Calculated properties

[ωB97X-D3(BJ)] reactant complex of the gas-phase protolysis Co(acac)2 + CH3OH → Co(CH3O)(acac) + Hacac, quartet; Hacac: acetylacetone (enol), acac: acetylacetonate: r(Co–O) of the scissile bond = 1.99 Å, Mayer bond order of the Co–O bond broken in the reaction = 0.88, r(H–O) of the scissile bond = 0.97 Å, Mayer bond order of the H–O bond broken in the reaction = 0.94, r_Co–O (bond formed during the reaction) = 2.42 Å, MBO of the Co–O bond that forms in the reaction = 0.17